DFT results

Compound  Symmetry  Case  Theory  Remark  Result
hydroxylated monoclinic HfO2(-111) surface (2.3 terminal OH/nm², 2.3 bridging OH/nm²)  -  surface O atom (bonded to H and Hf, and to Hf of the adsorbate; 0.1 Å above the adsorbate-free surface's top heavy atom) beside the adsorbed product of the step O-HfBr3* + H2O → O-HfBr2(OH)* + HBr (earlier: HfBr4 binds at O-H and loses Br as HBr), coverage 0.76 per nm²  r²SCAN on r²SCAN+rVV10 geometries  the product may have lower forms  ground-state QTAIM charge of O -1.30 e; Bader atomic charge q(O) in the core-hole final state, hole charge counted -0.83 e
dysprosium-doped wurtzite GaN (8.33% of cation sites)  -  stress-free, one quasi-random Ga44Dy4N48 cell, uniform polarization reversal through the layered hexagonal structure  PBEsol  not checked against measurements  ferroelectric switching barrier 395.0 meV per formula unit; energy of the switched state relative to the initial state, with the dopant sites unchanged 0.3 meV per formula unit; Ps = ΔP/2 along the c axis 127.3 μC cm⁻²
clean W(110)  -  C atom (bonded to H and 2 C, and to 2 W of the surface; one of 2 alike) of intact adsorbed aniline, coverage 0.88 per nm²  PBEsol ΔSCF on r²SCAN+rVV10 geometries  not checked against measurements  C 1s core-level shift relative to C bonded to H and 2 C in gas-phase aniline (heavy-atom neighbors at 1.39 and 1.39 Å), with the work function of the adsorbate-free surface added -0.53 eV
atomic Br adlayer on Si-terminated NbSi2(10-12)  -  1.53 nm² cell  RPBE//rev-vdW-DF2  not checked against measurements; the surface itself rearranges  average formation energy per adsorbate with respect to Br2 gas, 6.5 adsorbates/nm² -1.43 eV; average formation energy per adsorbate with respect to Br2 gas, 7.8 adsorbates/nm² -1.25 eV; average formation energy per adsorbate with respect to Br2 gas, 9.1 adsorbates/nm² -1.06 eV
cadmium-doped wurtzite ZnO (16.7% of cation sites)  -  stress-free, one quasi-random Zn40Cd8O48 cell, single domain  r2SCAN  the same calculation in r2SCAN+rVV10 missed its lab check  piezoelectric strain coefficient d33 15.0 pm/V; piezoelectric strain coefficient d31 -7.3 pm/V; piezoelectric strain coefficient d15 -15.2 pm/V; effective thin-film piezoelectric constant d33,f, clamped in plane, along c 6.85 pm/V
gaseous Mo(NtBu)2⁻  -  quartet, anion of: bis(tert-butylimido)molybdenum  PBE0-D3(BJ)//ωB97X-D3(BJ)  the doublet is spin-contaminated, so the true gap may differ much  change in electronic energy from quartet to doublet 0.32 eV
2H-MoS2  -  Nb_Mo–H_i complex, 2H polytype, at the measured lattice, charge 0, Cs symmetry, local vibrational mode: the highest of 3, mainly a stretch of S-H  r2SCAN  the structure may be metastable in r2SCAN  fraction of the mode's kinetic energy localized on the defect's H atom 0.97; fraction of the mode's kinetic energy on one S atom 1.36 Å from the defect H atom 0.03; inclination to the c axis of the motion of the hydrogen atom in the defect 8 °
isolated neutral Sr–Hf atom pair  -  lowest electronic state found, relative to the separate atoms  scalar-relativistic PBE0  not checked against measurements  interaction energy at a separation of 0.8 Å 566.2 eV; interaction energy at a separation of 0.9 Å 351.8 eV; interaction energy at a separation of 1 Å 223.7 eV
TaSi2  P6222  Pt on Ta's site  PBEsol + defect scattering theory  not checked against measurements  isotropic average of the dilute-limit defect resistivity per at.% 82.7 μΩ cm per at.%
amorphous SiO2 with 4.1 Si-CH3 per nm²  -  Cl atom (in BCl2; bonded to B; one of 2 alike) of reacted BCl3 (split into CH3BCl2 (with CH3 from the slab, with no bond to the surface) and Cl (on Si)), coverage 0.69 per nm²  PBEsol ΔSCF on r²SCAN+rVV10 geometries  not checked against measurements; one small patch, and a learned potential made the glass; other products may be lower  Cl 2p3/2 core-level shift with respect to B-bound Cl in gaseous BCl3 -1.51 eV
InGaZnO4 in a low-density amorphous state at 4.75 g/cm³  -  Zn atom (neighbours O at 1.96, 1.97, 2.02 and 2.11 Å; nearest metal Zn at 2.99 Å; 4.05 Å from the defect) at an O vacancy (charge +1; the missing O was bonded to 1 In, 1 Ga and 1 Zn; nearest metals In at 1.8 Å, Zn at 2.0 Å, Ga at 2.8 Å, In at 3.6 Å and Zn at 4.0 Å)  r2SCAN  a learned potential made the glass; this form is never the stable one in HSE06  integrated s spin density within the atom's PAW sphere -0.001 electrons; p-projected spin density integrated over the atomic PAW sphere -0.001 electrons; local d spin magnetization in the PAW sphere 0.001 electrons
bare TiN(100)  -  reaction Ru(dmbd)(CO)3 → Ru(dmbd)(CO)2* + CO* (Ru(dmbd)(CO)3 = tricarbonyl(2,3-dimethylbutadiene)ruthenium) at a full inhibitor layer of 3-hexyne (bound by hexyne → C6H9* + ½ H2; 2.8 per nm²), 1.78 nm² cell  rev-vdW-DF2//r²SCAN+rVV10  not checked against measurements; an unconfirmed saddle  ΔETS (vs. separated reactants) 1.88 eV; transition-state destabilization by the inhibitor (positive if raised), inhibited minus uninhibited surface at their respective best sites 2.44 eV